Computed values

Formula & Symmetry & Theory & Remark & Structural energy difference relative to the P41212 form [meV per atom] \\
\hline
alpha-quartz silica & No. 154 & PBE+D3 & - & -8.66 \\
stannous fluoride & No. 136 & PET-OMAD-S (machine-learned potential) & - & 91.39 \\
CO2 & P6422 & LDA & - & 245.2 \\
beta-quartz germanium dioxide & - & PBEsol & doubtful & 62.09 \\